Simulation summary

orthorhombic TiVO4 [Cmmm, no. 65]
functional: r²SCAN+U, with HSE06's ε∞
maximum zone-center phonon frequency with LO-TO splitting: 860 cm-1